DFT results

ZrPt7Ge2 (I4/mmm, tetragonal) was studied in r2SCAN meta-GGA, where its elastic constant C11 equals 300 GPa, its elastic constant C12 equals 189 GPa, its elastic constant C13 equals 167 GPa, its elastic constant C33 equals 271 GPa, its elastic constant C44 equals 74.1 GPa and its elastic constant C66 equals 115 GPa.